CuMgCoO<sub>3</sub> (space group P4/nmm) by r²SCAN+U -> ρ<sub>calc</sub> 5.70 g/cc, ΔE vs. competing phases 78 meV atom⁻¹, density of states at the Fermi energy 0.14 per eV per atom
BaGa<sub>2</sub>GeSe<sub>6</sub> (space group P3<sub>2</sub>), no spin by r2SCAN -> ρ<sub>calc</sub> 5.00 g/cc, E<sub>coh</sub> per atom 3.66 eV/atom [lab value: BaGa2GeSe6 (trigonal, R3): density = 5.201 g/cm³ (calculated from lattice parameters, X-ray)]
BaTi<sub>2</sub>PdAs<sub>4</sub> (space group Pbcm) by r2SCAN -> ρ<sub>calc</sub> 6.03 g/cc, E<sub>coh</sub> per atom 4.30 eV/atom, density of states at the Fermi energy 0.31 per eV per atom
Ca<sub>3</sub>RuO<sub>5</sub> (space group P2<sub>1</sub>/c) by r2SCAN -> ρ<sub>calc</sub> 4.15 g/cc, ΔE vs. competing phases 29 meV atom⁻¹, E<sub>coh</sub> per atom 5.53 eV/atom
BaCu<sub>2</sub>S<sub>2</sub> (space group P-3m1) by r²SCAN+rVV10 -> ρ<sub>calc</sub> 5.52 g/cc, ΔE vs. competing phases 90 meV atom⁻¹, E<sub>coh</sub> per atom 4.38 eV/atom
CsBiBr<sub>2</sub> (space group P4/mmm) by r2SCAN -> ρ<sub>calc</sub> 5.66 g/cc, ΔE vs. competing phases 311 meV atom⁻¹, E<sub>coh</sub> per atom 2.45 eV/atom, density of states at the Fermi energy 0.42 per eV per atom
Ba<sub>4</sub>As<sub>2</sub>Te (space group Pnma) by r²SCAN+rVV10 -> ρ<sub>calc</sub> 4.93 g/cc, ΔE vs. competing phases 39 meV atom⁻¹, E<sub>coh</sub> per atom 4.08 eV/atom
Rb<sub>7</sub>InGe<sub>8</sub>Te<sub>12</sub> (space group R3) by r²SCAN+rVV10 -> ρ<sub>calc</sub> 4.67 g/cc, ΔE vs. competing phases 135 meV atom⁻¹, E<sub>coh</sub> per atom 3.02 eV/atom